First-principles data

Task: estimate the DFT-r2SCAN result for CaAl$_{3}$B in I4mm.
Answer: energy of formation -0.17 eV/atom

Task: estimate the r2SCAN+rVV10 result for Sr$_{2}$PtGaGe$_{2}$ in Fmmm.
Answer: energy of formation -0.80 eV/atom

Task: estimate the r2SCAN+U result for Ni$_{2}$CrSbO$_{6}$ in R3.
Answer: energy of formation -1.69 eV/atom

Task: estimate the DFT-PBEsol result for Th$_{2}$IrN$_{2}$ in I4/mmm.
Answer: energy of formation -1.45 eV/atom